First-principles data

GeSSe (P1)
functional: PBE+D3(BJ)
remark: doubtful: it includes the strain energy of another functional's geometry
enthalpy of formation: -0.31 eV/atom

GaInTe₂ (P-6m2)
functional: optB86b-vdW
calculated energy gap: 0.17 eV

O₂Ti (Pnma), +0.75% shear strain between [100] and [010]
functional: DFT-PBEsol
minimum optical phonon frequency ω_min at the Γ point (imaginary modes negative): 31.07 1/cm
mean electronic dielectric constant ε∞: 4.350
zero-frequency electronic refractive index (directional average): 2.086
lab value: unstrained O2Ti (phase not stated): refractive index = 2.58; unstrained O2Ti (rutile, P42/mnm): electronic permittivity = 7.37 (weighted mean over directions)

AlN, +1.6% biaxial strain in the (11-20) plane
functional: DFT-PBEsol
minimum optical phonon frequency ω_min at the Γ point (imaginary modes negative): 230.1 1/cm